Simulation summary

Pb3MgPtTe5 (lead magnesium platinum telluride) (space group R3m) by HSE06 → density of states within about 0.2 eV of the Fermi level 0.305 states/eV per atom
NiIr5 (space group P-6m2), on the lattice of NiCu5 by r2SCAN → density of states within about 0.2 eV of the Fermi level 0.943 states/eV per atom, Drude plasma energy (mean over directions) 9.004 eV, Drude plasma energy (in the basal plane) 9.298 eV, Drude plasma energy (along c) 8.385 eV, resistivity times mean free path, ρλ (mean over directions) 4.259 10⁻¹⁶ Ω m², resistivity times mean free path, ρλ (in the basal plane) 4.275 10⁻¹⁶ Ω m²
ordered Ga1.5Al0.5NP (space group P3m1), on the lattice of Ga3AlN2As2 by PBEsol → density of states within about 0.2 eV of the Fermi level 0.090 states/eV per atom
ZrHfNbN3 (space group P3m1), -2.25% biaxial strain in the (0001) plane by HSE03 → density of states within about 0.2 eV of the Fermi level 0.287 states/eV per atom, mean in-plane stress, positive in tension -10.81 GPa
Ba2CuSeO6 (space group Fm-3m) by GAM → density of states within about 0.2 eV of the Fermi level 0.907 states/eV per atom, spin polarisation near the Fermi level -82.56 %, largest spin moment on one atom 0.354 μB
Cd4S3Se (space group I4/mmm), -1% uniaxial strain along [100] by LDA → density of states within about 0.2 eV of the Fermi level 0.205 states/eV per atom
Au-Cu compound Au7Cu (space group Fm-3m) by PBEsol → density of states within about 0.2 eV of the Fermi level 0.308 states/eV per atom
Pb-Au-Zn-Ga compound PbAu2ZnGa (space group P3m1) by BEEF-vdW → density of states within about 0.2 eV of the Fermi level 0.448 states/eV per atom
ε-tricobalt nitride by WC → density of states within about 0.2 eV of the Fermi level 1.235 states/eV per atom, spin polarisation near the Fermi level -46.14 %, largest spin moment on one atom 0.901 μB
PtLaAsF (space group P4/nmm) by r2SCAN+SOC → density of states within about 0.2 eV of the Fermi level 0.651 states/eV per atom
W-Ti compound WTi (space group Fd-3m) by r2SCAN+SOC → density of states within about 0.2 eV of the Fermi level 1.396 states/eV per atom
Ba-Cu-In compound BaCu3In (space group I4mm), on the lattice of BaAg3In by vdW-DF3-opt2 → density of states within about 0.2 eV of the Fermi level 0.478 states/eV per atom